Calculated properties

We ran r2SCAN on Tb4PdZn3 (P4/mmm, no. 123) and found that its mean atomic volume is 22 Å^3/atom. We ran r2SCAN on Sc6GeTe5 (C2/m, no. 12) and found that its mean atomic volume is 25 Å^3/atom.